| compound | symmetry | theory | remark | ΔHf [eV/atom] |
|---|---|---|---|---|
| Al4BSb5 | R3m, No. 160 | SCAN+rVV10 | - | 0.0 |
| RuCo2Si3 | P4/mmm, No. 123 | r2SCAN meta-GGA | doubtful: it includes the strain energy of another functional's geometry | -0.4 |
| LiBaGaBi2 | I-4m2, No. 119 | DFT-LDA | - | -0.6 |
| LiHg2BSe4 | I-4, No. 82 | HSE06 hybrid DFT | - | -0.5 |
| K4Pb2BiSb3 | Cm, No. 8 | r2SCAN meta-GGA | - | -0.4 |
| MgSnGe2O6 | R3, No. 146 | RPA@r²SCAN | - | -1.9 |
| Y6In3PN2 | C2/m | DFT-LDA | doubtful: it includes the strain energy of another functional's geometry | -1.2 |
| YInSTe | R3m, No. 160 | DFT-LDA | - | -1.3 |
| Nb3Mo2Rh | P4/mmm, No. 123 | HSE06 hybrid DFT | doubtful: it includes the strain energy of another functional's geometry | -0.3 |
| SrAcAlO4 | I4mm, No. 107 | SevenNet-0+D3(BJ) (machine-learned potential) | - | -3.3 |
| Ca3IrC4 | C2/m | optB88-vdW | doubtful: it includes the strain energy of another functional's geometry | -0.3 |
| YHfIrZn | F-43m, No. 216 | MACE-MPA-0 (machine-learned potential) | - | -0.5 |
| ZrNb2Mn | Immm | HSE06 hybrid DFT | - | 0.3 |
| Mg3TaN3 | Cmcm | MACE-MPA-0 (machine-learned potential) | - | -0.8 |
| InGaCdO4 | Imma, No. 74 | r²SCAN+D4 | - | -1.8 |
| NbCu | Cmcm | HSE06 hybrid DFT | doubtful: it includes the strain energy of another functional's geometry | 0.1 |